r2SCAN+rVV10 run on hydrogen-passivated silicon (111) surface, reaction SiH3CH3(g) + H* → SiH2CH3* + H2(g) (exchange with a surface group; the two bonds swap partners) at a surface Si atom, slab model with a 1.15 nm² lateral cell (remark: not checked against measurements) finished: adsorption energy before reaction (negative if bound) = -0.15 eV, reaction energy (from the separated reactants to the separated products) = -0.20 eV, reaction energy (from the separated reactants to the adsorbed products, before desorption) = -0.22 eV, desorption energy of the gaseous product = 0.02 eV